Simulation summary

N2 on the Sc/Si-terminated ScSi(010) surface (c < a < b setting)
functional: rev-vdW-DF2
ΔZPE_ads: 0.04 eV
net charge of the adsorbed species by Bader analysis: -0.86 e
change in work function due to adsorption of one adsorbate per 1.16 nm²: 0.45 eV
highest-frequency harmonic mode of the adsorbate: 1688 1/cm